DFT results

Task: estimate the r2SCAN meta-GGA result for triclinic AcF2O4Re (space group P1).
Answer: electron mass (at 3° from the normal to the bc plane) 3.2 m_e, electron mass (at 3° from [01−1]) 7.9 m_e and electron mass (at 21° from [011]) 22 m_e

Task: estimate the r2SCAN+U+rVV10 result for Tl2MoSCl5 (space group I4mm).
Answer: electron mass (in the ab plane) 6.6 m_e and electron mass (along c) 4.5 m_e

Task: estimate the r2SCAN+rVV10 result for monoclinic Al2As3In (space group Cc).
Answer: electron mass (along b) 0.21 m_e, electron mass (at 31° from the normal to the bc plane) 0.23 m_e and electron mass (at 31° from c) 0.36 m_e

Q: What does r2SCAN meta-GGA give for orthorhombic P4Re (space group Pbca)?
A: The electron mass (along a) is 1.5 m_e, the electron mass (along b) is 1.6 m_e and the electron mass (along c) is 2.1 m_e.

Task: estimate the r2SCAN meta-GGA result for hexagonal Ge3O9TiTl2 (space group P63/m).
Answer: electron mass (in the ab plane) 2.1 m_e and electron mass (along c) 0.60 m_e

Task: estimate the r2SCAN meta-GGA result for RaB2C2 (space group I4/mcm).
Answer: electron mass (in the ab plane) 0.61 m_e and electron mass (along c) 1.4 m_e

Task: estimate the r2SCAN meta-GGA result for orthorhombic CaLiP (space group Pnma).
Answer: electron mass (along b) 0.30 m_e, electron mass (along c) 1.1 m_e and electron mass (along a) 1.4 m_e

Task: estimate the r2SCAN meta-GGA result for Na2Sn(BO3)2 (space group R-3).
Answer: electron mass (in the ab plane) 0.53 m_e and electron mass (along c) 0.50 m_e

Q: What does r2SCAN meta-GGA give for perovskite BiO3Rh?
A: The electron mass (along a) is 1.4 m_e, the electron mass (along c) is 1.9 m_e and the electron mass (along b) is 4.0 m_e.

Q: What does r2SCAN meta-GGA give for rhombohedral BiO6Y3 (space group R-3)?
A: The electron mass (in the ab plane) is 4.3 m_e and the electron mass (along c) is 5.6 m_e.

Q: What does r2SCAN meta-GGA give for monoclinic Ir4RaS8 (space group C2/m)?
A: The electron mass (at 17° from c) is 1.5 m_e, the electron mass (along b) is 1.7 m_e and the electron mass (at 17° from the normal to the bc plane) is 2.6 m_e.

Task: estimate the r2SCAN+rVV10 result for orthorhombic Ba2GaLaSe5 (space group Cmc21).
Answer: electron mass (along a) 0.16 m_e, electron mass (along c) 0.36 m_e and electron mass (along b) 0.82 m_e